{"formula": "Cl6 Cr1 Mg1", "sg": "R-3, rhombohedral", "xc": "OFR2", "magnetic moment [μB/atom]": 0.2}
{"formula": "Ca3 Co1 O1", "sg": "Pm-3m, cubic", "case": "120° spin-spiral state", "xc": "r2SCAN", "magnetic moment [μB/atom]": 0.0}
{"formula": "Co1 Fe2 Pd1", "sg": "I4/mmm, tetragonal", "xc": "r2SCAN", "magnetic moment [μB/atom]": 1.9}
{"formula": "Hf1 S8 Sn2 V1", "sg": "P3m1, trigonal", "case": "(0001)-plane biaxial strain: -0.5%", "xc": "LDA", "remark": "doubtful: the smearing may have much effect on the result", "magnetic moment [μB/atom]": 0.1}
{"formula": "Au1 Cl3 Co1", "sg": "Cmc21, orthorhombic", "xc": "PBEsol", "magnetic moment [μB/atom]": 0.6}
{"formula": "Co1 Fe2 Zn1", "sg": "P4mm, tetragonal", "xc": "PBEsol", "magnetic moment [μB/atom]": 1.5}
{"formula": "Ho1 Na1 O2", "sg": "R-3m, rhombohedral", "xc": "LDA", "magnetic moment [μB/atom]": 1.0}
{"formula": "Cr1 Ni4 Y1", "sg": "F-43m, cubic", "xc": "LDA", "magnetic moment [μB/atom]": 0.8}
{"formula": "Cl1 Fe1 O4 W1", "sg": "Pmmn, orthorhombic", "case": "up-up-down-down antiferromagnetic order", "xc": "rev-vdW-DF2", "magnetic moment [μB/atom]": 0.0}
{"formula": "Ca1 Fe1 Ge2 Ru1", "sg": "I-4m2, tetragonal", "xc": "PBEsol", "magnetic moment [μB/atom]": 0.4}
{"formula": "Sr2CrO3H", "sg": "Immm", "xc": "r2SCAN+rVV10", "remark": "not the ground state", "magnetic moment [μB/atom]": 0.4}
{"formula": "Bi1 La1 Nd1 O2", "sg": "P4/mmm, tetragonal", "xc": "HSE03", "magnetic moment [μB/atom]": 0.6}
{"formula": "Co2 P2 Zr1", "sg": "I4/mmm, tetragonal", "xc": "LDA (VWN)", "magnetic moment [μB/atom]": 0.1}
{"formula": "Ir1 Mo2 O6", "sg": "P-3m1, trigonal", "case": "P = 7.5 GPa", "xc": "r2SCAN+SOC", "remark": "not the ground state", "magnetic moment [μB/atom]": 0.4}
{"formula": "Mn1 Ru2 Y2", "sg": "Immm, orthorhombic", "xc": "LDA", "magnetic moment [μB/atom]": 0.6}
{"formula": "HfMn2Zn3", "sg": "P4/mmm", "xc": "r2SCAN", "remark": "not the ground state", "magnetic moment [μB/atom]": 1.2}
{"formula": "Mn1 Sb2 Yb1", "sg": "P4/nmm, tetragonal", "case": "up-up-down-down antiferromagnetic order", "xc": "MS-B86bl", "remark": "4f moments left out", "magnetic moment [μB/atom]": 0.0}
{"formula": "Al2 Co1 O8 S1", "sg": "Cmmm, orthorhombic", "case": "(001)-plane biaxial strain: +1.6%", "xc": "HSE06", "magnetic moment [μB/atom]": 0.1}
{"formula": "ordered SrMn2Si1.5Ge0.5", "sg": "Amm2, orthorhombic", "xc": "r2SCAN", "magnetic moment [μB/atom]": 0.9}
{"formula": "Fe3 P1 W2", "sg": "P63/mmc, hexagonal", "xc": "PBEsol", "magnetic moment [μB/atom]": 0.3}
{"formula": "Cr1 In1 Pt2", "sg": "P4/mmm, tetragonal", "xc": "r2SCAN", "magnetic moment [μB/atom]": 0.0}
{"formula": "B2 TiCo", "sg": "Pm-3m, cubic", "xc": "r2SCAN+SOC", "magnetic moment [μB/atom]": 0.4}
{"formula": "Ir1 Mn1", "sg": "P4/mmm, tetragonal", "xc": "BEEF-vdW", "magnetic moment [μB/atom]": 0.0}
{"formula": "Y2CoAgO6", "sg": "R-3", "xc": "r2SCAN", "remark": "doubtful", "magnetic moment [μB/atom]": 0.2}
{"formula": "Al4 Co1 Ta2", "sg": "Cm, monoclinic", "xc": "HSE12s", "magnetic moment [μB/atom]": 0.3}
{"formula": "Fe2 N1", "sg": "Pbcn, orthorhombic", "xc": "SCAN", "magnetic moment [μB/atom]": 1.3, "measured": "saturation moment per atom 0.033 μB (ζ, 0 K)"}
{"formula": "Fe1 Ir8", "sg": "I4/mmm, tetragonal", "xc": "PBEsol", "magnetic moment [μB/atom]": 0.2}
{"formula": "VCo6Ge", "sg": "P4/mmm", "case": "-1.5% biaxial strain in the (001) plane, other dimensions held", "xc": "TASK", "remark": "doubtful", "magnetic moment [μB/atom]": 0.8}
{"formula": "Al2 Au1 Co2 Fe1 Ti2", "sg": "P-4m2, tetragonal", "xc": "LDA", "remark": "not the ground state", "magnetic moment [μB/atom]": 0.1}
{"formula": "Al1 B4 Mn2 Ta1", "sg": "Pmmm, orthorhombic", "xc": "OFR2", "magnetic moment [μB/atom]": 0.4}
{"formula": "ordered Ta0.5Nb0.5Co2Al", "sg": "P4/mmm, tetragonal", "xc": "LDA", "magnetic moment [μB/atom]": 0.4}
{"formula": "Cs3 Fe1 Se4", "sg": "I4/mmm, tetragonal", "xc": "PBEsol", "remark": "not the ground state", "magnetic moment [μB/atom]": 0.5}